First-principles data

Q: What does DFT-r2SCAN give for Pt3Ni2Au [P4/mmm] (at 2.5 GPa) (remark: doubtful)?
A: The lowest optical phonon at the zone centre (negative if imaginary) is 48.61 cm⁻¹.

Task: estimate the PET-OMat-S (machine-learned potential) result for Cd3Hg3S2Se4 [P3m1].
Answer: lowest optical phonon at the zone centre (negative if imaginary) 18.13 cm⁻¹, mean lattice thermal conductivity at 300 K 1.073 W/(m K), lattice thermal conductivity across the c axis at 300 K 1.181 W/(m K), lattice thermal conductivity along the c axis at 300 K 0.858 W/(m K) and mean lattice thermal conductivity at 300 K with a single isotope of each element 1.080 W/(m K)

Task: estimate the DFT-r2SCAN result for CdCu2I4 [I-42m].
Answer: lowest optical phonon at the zone centre (negative if imaginary) 45.60 cm⁻¹

Q: What does DFT-r2SCAN give for CaCuLaPt [Amm2]?
A: The lowest optical phonon at the zone centre (negative if imaginary) is 82.49 cm⁻¹.

Q: What does DFT-PBEsol give for GaRhS [Pmn2_1]?
A: The lowest optical phonon at the zone centre (negative if imaginary) is 84.19 cm⁻¹.

Task: estimate the Stillinger-Weber (force field) result for S3Se2TeZn6 [P31m].
Answer: lowest optical phonon at the zone centre (negative if imaginary) 92.45 cm⁻¹

Task: estimate the DFT-r2SCAN result for Mo4NbSi [Amm2] (-1% uniaxial strain along [001]).
Answer: lowest optical phonon at the zone centre (negative if imaginary) 109.9 cm⁻¹

Task: estimate the DFT-PBEsol result for CCsFO3Sr [P-6m2].
Answer: lowest optical phonon at the zone centre (negative if imaginary) 88.11 cm⁻¹, mean electronic relative permittivity 2.606, long-wavelength refractive index (mean over directions) 1.614 and birefringence (extraordinary less ordinary index) -0.109

Q: What does N12 give for HgZn3Se2Te2 [P3m1] (+1.5% uniaxial strain along [11-20])?
A: The lowest optical phonon at the zone centre (negative if imaginary) is 23.59 cm⁻¹.

Q: What does DFT-HSE06 give for NiSi2 [Fm-3m] (+3% uniaxial strain along [110], other dimensions held)?
A: The lowest optical phonon at the zone centre (negative if imaginary) is 280.5 cm⁻¹.

Q: What does DFT-PBEsol give for GeNi3 [P6_3/mmc]?
A: The lowest optical phonon at the zone centre (negative if imaginary) is 51.09 cm⁻¹.

Task: estimate the PET-MAD-S 1.6 (machine-learned potential) result for Cd3Hg2S4Te [R3m].
Answer: lowest optical phonon at the zone centre (negative if imaginary) 20.11 cm⁻¹